Calculated properties

Within r²SCAN+rVV10, an N atom (in H5N2Si; bonded to H, N and Si) of the adsorbed product of the step O-SiH3* + N2H4 → O-SiH2(NHNH2)* + H2 (earlier: SiH3(NiPr2) binds at O-H and loses NiPr2 as HNiPr2) on (101)-oriented α-cristobalite SiO2 with a single-silanol surface concentration of 4.9 × 10¹⁴ cm⁻² (coverage 0.61 per nm²) (remark: the product may have lower forms) is found to have a N-H bond distance of 1.01 Å, a r(N-N) of 1.43 Å, a N-Si bond distance of 1.71 Å and a height z (z = 0 at the top heavy atom of the adsorbate-free surface) of 2.1 Å.
Within r²SCAN+rVV10, an N atom (bonded to H, C and Si, and to Mo of the surface; one of 2 alike) of intact adsorbed SiH2(NHtBu)2 on bare (110)-oriented molybdenum surface (coverage 0.65 per nm²) (remark: at best metastable, as a reacted form is lower) is found to have a N-H bond distance of 1.02 Å, a N-C bond distance of 1.50 Å, a N-Si bond distance of 1.80 Å, a distance from adsorbate N to the bonded surface Mo atom of 2.51 Å and a height z (z = 0 at the top heavy atom of the adsorbate-free surface) of 2.6 Å.
An N atom (bonded to H, C and Si, and to Hf of the surface; donating an H bond to O; one of 2 alike) of intact adsorbed SiH2(NHtBu)2 on bare, unpassivated (-111) surface of the monoclinic polymorph of HfO2 (coverage 0.76 per nm²) was studied in r²SCAN+rVV10 (remark: at best metastable, as a reacted form is lower), where its N-H bond distance equals 1.03 Å, its N-C bond distance equals 1.50 Å, its N-Si bond distance equals 1.85 Å, its distance from adsorbate N to the bonded surface Hf atom equals 2.42 Å, its H···O distance as donor D in D–H···O equals 2.24 Å and its height z (z = 0 at the top heavy atom of the adsorbate-free surface) equals 1.2 Å.
An N atom (in C6H18N3Zr; bonded to 2 H and Zr; accepting an H bond from N) of the adsorbed product of the step N-Zr(NEtMe)3* + NH3 → N-Zr(NH2)(NEtMe)2* + HNEtMe (earlier: Zr(NEtMe)4 binds at N-H and loses NEtMe as HNEtMe) on β-Si3N4(0001) (6.0 NH2/nm², 6.0 NH/nm²) (coverage 0.67 per nm²) was studied in r²SCAN+rVV10 (remark: the product may have lower forms), where its N-H bond distance equals 1.01 Å, its N-Zr bond distance equals 2.13 Å, its H···acceptor distance of the hydrogen bond accepted from N equals 2.07 Å and its height z (z = 0 at the top heavy atom of the adsorbate-free surface) equals 2.2 Å.
N on O's site next to interstitial H in Cu2O [Pn-3m] (charge 0, Cs symmetry) was studied in r²SCAN (remark: the structure may be metastable in r2SCAN), where its N-H bond distance at the defect site equals 1.047 Å and its net spin magnetic moment equals 0 Bohr magnetons.
Within r²SCAN+rVV10, a surface N atom (bonded to H and 3 Ga; level with the adsorbate-free surface's top heavy atom) beside the adsorbed product of the step NH3 → NH2* + H* (NH3 dissociates at a bond to H) on bare GaN (10-10) substrate (coverage 1.01 per nm²) (remark: the product may have lower forms) is found to have a N-H bond distance of 1.02 Å, a min. N-Ga bond distance of 1.95 Å and a max. N-Ga bond distance of 1.96 Å.